{"formula": "monoclinic ordered Sn0.25Si0.75O2", "sg": "No. 12", "case": "V_Si^× (site 2 of 2), 48-atom supercell, referenced to the pure elements", "xc": "rVV10", "remark": "doubtful: it includes the strain energy of another functional's geometry", "formation energy [eV]": 13.04}
{"formula": "tetragonal ordered CsI0.5Br0.5", "sg": "No. 139", "case": "I_Br^×, referenced to the elemental phases, 32 atoms per supercell, biaxial ε_∥ = -0.8% in (001)", "xc": "DFT (PBEsol)", "formation energy [eV]": 0.35}
{"formula": "rhombohedral CaS", "sg": "No. 166", "case": "V_S^×, (111) biaxial strain ε = +1.2%, 32-atom cell, Ca-rich limit", "xc": "DFT (PBE)", "formation energy [eV]": 0.45}
{"formula": "monoclinic Na2O3Zn2", "sg": "No. 14", "case": "V_O^× (6-fold site), 28-atom supercell, referenced to the pure elements", "xc": "PBEsol+D3(BJ)", "remark": "doubtful: it includes the strain energy of another functional's geometry", "formation energy [eV]": 4.38}
{"formula": "OPb", "case": "V_Pb^× in a sheet, oxygen-rich, 36 atoms/cell", "xc": "DFT (PBE)", "formation energy [eV]": 1.99}
{"formula": "Hf2Ge", "sg": "I4/mcm", "case": "neutral Ge interstitial, 24-atom cell, Hf-rich", "xc": "DFT (r2SCAN)", "remark": "doubtful: it includes the strain energy of another functional's geometry", "formation energy [eV]": 6.90}
{"formula": "trigonal Ge7SiSn4", "sg": "No. 156", "case": "V_Sn^× (site 3 of 4), 36-atom supercell, referenced to the pure elements", "xc": "DFT (PBEsol)", "formation energy [eV]": 1.93}
{"formula": "tetragonal AsCaFe2P", "sg": "No. 107", "case": "P_As^×, 25-atom supercell, referenced to the pure elements", "xc": "DFT (PBEsol)", "formation energy [eV]": -0.82}